Computed values

At the vdW-DF3-opt2 level, zincblende cadmium telluride [F$\bar{4}$3m, no. 216] shows a bulk modulus B$_{0}$ of 39 GPa. As measured, it has a bulk modulus of 42.4 GPa (zincblende). At the r²SCAN, Reuss's bound at 300 K level, rutile SnO2 [P42/mnm] shows a bulk modulus B$_{0}$ of 197 GPa. As measured, it has a bulk modulus of 218 GPa (cassiterite, isothermal). At the revPBE+D3 level, NbRh$_{3}$ [Pm$\bar{3}$m, no. 221] shows a bulk modulus B$_{0}$ of 284 GPa. At the rev-vdW-DF2 level, calcium magnesium metasilicate diopside shows a bulk modulus B$_{0}$ of 111 GPa. In experiments on it, the bulk modulus is 114 GPa (298 K, adiabatic). According to revPBE+D3, rock-salt RbI [Fm-3m] has a bulk modulus B$_{0}$ of 10 GPa. Experimentally, it has a bulk modulus of 10.6 GPa (300 K). According to OFR2, Cr3Si-type trimolybdenum silicide has a bulk modulus B$_{0}$ of 268 GPa. According to PET-MAD, Reuss's bound at 300 K, on a structure that the potential relaxed and DFT didn't, cubic spinel germanium(IV) nitride has a bulk modulus B$_{0}$ of 224 GPa. Experimentally, it has a bulk modulus of 295 GPa (γ, spinel, equation of state). According to GGA-PBEsol, rocksalt sodium bromide has a bulk modulus B$_{0}$ of 22 GPa. In the lab, it shows a bulk modulus of 19.9 GPa (NaCl structure, 298 K, adiabatic).